DFT results

a Mo vacancy in a stack of amorphous Al2O3 between Mo(110) electrodes, 4.4 Å inside the electrode from interface 1, at a site bonded to 14 Mo, 8.9×10¹³ per cm²; r2SCAN (remark: one site in one model); shortest cross-vacancy Mo-Mo distance: 2.63 Å